beta-Mg<sub>2</sub>V<sub>2</sub>O<sub>7</sub>, +3% biaxial strain in the (001) plane | r2SCAN (remark: doubtful) | mean electron mass 5.77 electron masses
C<sub>3</sub>H<sub>20</sub>N<sub>4</sub>O<sub>10</sub> [Fmm2] | r2SCAN+D3(BJ) | mean electron mass 0.63 electron masses
MgB<sub>4</sub> [Pnma], +3.6% biaxial strain in the (001) plane, other dimensions held | PBEsol (remark: doubtful: the gap is so narrow that the bands may be inverted) | mean electron mass 0.44 electron masses
brookite TiO<sub>2</sub> | GFN1-xTB (tight binding) (remark: doubtful) | mean electron mass 2.81 electron masses [measured: TiO2 (anatase, I41/amd): electron mass = 1 m_e (smallest effective mass, slightly oxygen-deficient)]
Sc2In2GaN5 [R3m] | SCAN (remark: doubtful) | mean electron mass 0.48 electron masses
S2As2O9 [P21/c], at 1.5 GPa | rVV10 | mean electron mass 1.32 electron masses
BiOI, ultrathin sheet, +0.75% biaxial strain in its plane | WC | mean electron mass 0.18 electron masses
CaS2C2O6F6 [R-3], -1.2% biaxial strain in the (0001) plane | r2SCAN+D3(BJ) | mean electron mass 0.92 electron masses
C<sub>6</sub>H<sub>6</sub>S<sub>6</sub> [P2<sub>1</sub>/c], +2.4% uniaxial strain along [010], other dimensions held | HSE06+D3 (remark: doubtful: a control may not isolate what it is meant to, or may not be quite as described) | mean electron mass 1.57 electron masses
La2Si2O7 [C2/m] | PBEsol | mean electron mass 0.61 electron masses
Ar [Im-3m], at 2 GPa | TASK | mean electron mass 0.54 electron masses [measured: Ar (solid, Fm-3m) at ambient pressure: electron mass = 0.45 m_e (from Wannier series of CH3I impurity, impurity exciton spectra)]
C6H10Cl4N4Pt [P-1], at 0.5 GPa | optB88-vdW | mean electron mass 2.37 electron masses